When In3Ga2AlP6 (P3m1) ((0001) in-plane biaxial strain of +2.4%) is calculated with PBEsol, the strain along the (0001) plane normal is -1.245 %.
We ran PBEsol on ordered NdAl0.5Ga0.5O3 (R-3) ((0001) in-plane biaxial strain of -1.5%) and found that its strain along the (0001) plane normal is 0.998 %.
When Ga3P2Sb (P3m1) ((0001) in-plane biaxial strain of -2%) is calculated with r2SCAN, the strain along the (0001) plane normal is 0.877 %.
When Sn3SeTe2 (P-3m1) ((0001) in-plane biaxial strain of +2.4%) is calculated with PBEsol, the strain along the (0001) plane normal is -2.639 %.
We ran PBE+D3(BJ) on cadmium(II) chloride (R-3m) ((0001) in-plane biaxial strain of +1.5%) and found that its strain along the (0001) plane normal is -1.541 %.
We ran rVV10 on Hf3VS8 (P-3m1) ((0001) in-plane biaxial strain of -2%) and found that its strain along the (0001) plane normal is 1.217 %.
We ran rev-vdW-DF2 on NiBNP (P-6m2) ((0001) in-plane biaxial strain of +2.4%) and found that its strain along the (0001) plane normal is -2.936 %.
We ran r2SCAN on ordered W0.25Mo0.75N (P63mc) ((0001) in-plane biaxial strain of -2%) and found that its strain along the (0001) plane normal is 1.247 %.